Within r²SCAN+rVV10, ordered AlSb0.8P0.2 (space group No. 4) is found to have a net magnetization of 0.00 μB per atom.
Y2WN4 (space group No. 7) was studied in r²SCAN, where its net magnetization equals 0.00 μB per atom.
Mn3FePd4 (space group No. 65) was studied in r²SCAN, where its net magnetization equals 0.15 μB per atom.
Within r²SCAN, beryllium monoxide (space group No. 62) is found to have a net magnetization of 0.00 μB per atom.
Mn3C2 (space group No. 63) was studied in r²SCAN, where its net magnetization equals 1.42 μB per atom.
Within r²SCAN, MoFe3Al8 (space group No. 123) is found to have a net magnetization of 0.00 μB per atom.
nickelic oxide (space group No. 167) was studied in r²SCAN, where its net magnetization equals 0.40 μB per atom.
MnPd4Te (space group No. 139) was studied in r²SCAN, where its net magnetization equals 0.00 μB per atom.
Ca7Ni13 (space group Cmcm) was studied in r²SCAN (remark: the magnetic order is undecided), where its net magnetization equals 0.10 μB per atom.
Within r²SCAN+rVV10, tantalum tetratelluride (space group No. 125) (remark: the magnetic order is undecided) is found to have a net magnetization of 0.05 μB per atom.
RhOSe (space group No. 147) was studied in r²SCAN+rVV10 (remark: the magnetic order is undecided), where its net magnetization equals 0.07 μB per atom.
Within r²SCAN, CaTaWC (space group Amm2) is found to have a net magnetization of 0.00 μB per atom.
Within r²SCAN+rVV10, TbInZrS5 (space group No. 14) (remark: 4f moments left out) is found to have a net magnetization of 0.00 μB per atom.
Within r²SCAN+U, CoWO3(CO3) (space group P21/c) is found to have a net magnetization of 0.00 μB per atom.
SrPdSi (space group No. 198) was studied in r²SCAN, where its net magnetization equals 0.00 μB per atom.
HfSiF8 (space group No. 2) was studied in r²SCAN+rVV10, where its net magnetization equals 0.00 μB per atom.
AgIrS2 (space group No. 11) was studied in r²SCAN, where its net magnetization equals 0.00 μB per atom.
Mn5AgGe4 (space group No. 38) was studied in r²SCAN, where its net magnetization equals 0.01 μB per atom.
Within r²SCAN, Mg3Sc2Si3O12 (space group No. 230) is found to have a net magnetization of 0.00 μB per atom.
Measurements on Fe2O3 (γ) find a saturation moment per atom of 0.48 μB (0 K). diiron trioxide (space group No. 148) was studied in r²SCAN+U, where its net magnetization equals 1.00 μB per atom.
CuNiCoSnS4 (space group No. 129) was studied in r²SCAN+rVV10, where its net magnetization equals 0.00 μB per atom.
ScZr3N5 (space group No. 62) was studied in r²SCAN, where its net magnetization equals 0.00 μB per atom.
Within r²SCAN+U+rVV10, VSeF2 (space group No. 2) (remark: the magnetic order is undecided) is found to have a net magnetization of 0.00 μB per atom.
Within r²SCAN+rVV10, FrCuTe3Se (space group P212121) is found to have a net magnetization of 0.00 μB per atom.